Compound	Case	Theory	Remark	C_Q(¹⁷O) [MHz]
low-density non-crystalline InGaZnO₄ (mass density 5.53 g/cm³)	O atom (bonded to 1 In and 2 Ga at 1.83 to 2.22 Å), defect-free, quenched sample 1	r²SCAN with semicore states	such values missed their lab check; a learned potential made the glass	4.15